Relaxed structures from a DFT study of the reaction AlH(CH3)2* → Al(CH3)2* + H* on Al/Rh-terminated RhAl(110) precovered with 7.9 CH3 per nm²

They can include metastable forms and reference structures, such as a clean host or a free molecule. Learned potentials proposed many of the starting structures, and made any amorphous part.

A slab (Al32C8H24Rh32), relaxed in rev-vdW-DF2 with the first 32 atoms held:
96
Lattice="10.3569 0 0 -3.4523 9.7646 0 0 0 25" pbc="T T F"
Rh 0.863 1.221 6
Al 3.452 1.221 6
Rh 6.042 1.221 6
Al 8.631 1.221 6
Al 0 3.662 6
Rh 2.589 3.662 6
Al 5.178 3.662 6
Rh 7.768 3.662 6
Rh -0.863 6.103 6
Al 1.726 6.103 6
Rh 4.315 6.103 6
Al 6.905 6.103 6
Al -1.726 8.544 6
Rh 0.863 8.544 6
Al 3.452 8.544 6
Rh 6.042 8.544 6
Al 0 0 8.114
Rh 2.589 0 8.114
Al 5.178 0 8.114
Rh 7.768 0 8.114
Rh -0.863 2.441 8.114
Al 1.726 2.441 8.114
Rh 4.315 2.441 8.114
Al 6.905 2.441 8.114
Al -1.726 4.882 8.114
Rh 0.863 4.882 8.114
Al 3.452 4.882 8.114
Rh 6.042 4.882 8.114
Rh -2.589 7.324 8.114
Al 0 7.324 8.114
Rh 2.589 7.324 8.114
Al 5.179 7.324 8.114
Rh 0.887 1.227 10.198
Rh 6.038 1.218 10.152
Al 8.644 1.24 10.213
Al 5.15 3.648 10.236
Rh 2.59 3.656 10.218
Rh 7.751 3.699 10.217
Rh -0.876 6.111 10.248
Rh 4.301 6.112 10.174
Al -1.723 8.521 10.228
Rh 0.881 8.521 10.203
Rh 6.045 8.54 10.156
Al 3.467 8.558 10.212
Al 3.425 1.204 10.256
Al 0.007 3.679 10.283
Al 1.734 6.116 10.27
Al 6.891 6.075 10.266
Rh 7.794 0.034 12.192
Rh -0.845 2.44 12.228
Rh -0.964 9.696 12.242
Al 5.182 0.04 12.335
Al 10.329 0.027 12.295
Rh 4.255 2.345 12.268
Al 6.92 2.414 12.284
Rh 5.937 4.756 12.291
Rh 0.942 4.956 12.337
Al 5.231 7.32 12.341
Rh 7.702 7.26 12.265
Rh 2.718 7.456 12.316
Al 3.45 4.885 12.399
Al 0.053 7.323 12.496
Al -1.718 4.862 12.757
Al 1.71 2.439 12.918
C 4.874 1.377 14.211
C 6.709 7.565 14.228
C -0.522 8.412 14.235
C 4.867 4.749 14.255
H 5.116 0.315 14.446
C 3.12 7.868 14.418
H -1.027 9.395 14.359
H 3.792 4.877 14.52
C 1.004 5.321 14.483
H 5.628 7.607 14.479
H 5.741 1.919 14.623
H 7.096 8.518 14.624
H 5.134 3.796 14.719
C 8.389 4.38 14.724
H -1.178 7.697 14.745
H 3.656 8.799 14.668
H 3.983 1.587 14.814
H 5.374 5.569 14.778
H 0.468 6.211 14.834
H 7.115 6.73 14.815
H 0.422 8.492 14.79
C 1.5 2.191 14.922
H 0.533 4.444 14.926
H 2.028 5.41 14.859
H 3.677 7.036 14.87
H 2.14 7.9 14.912
H 8.912 3.451 15.005
H 7.323 4.24 14.951
H 1.785 1.18 15.248
H 0.454 2.341 15.236
H -1.576 5.187 15.364
H 2.121 2.912 15.479
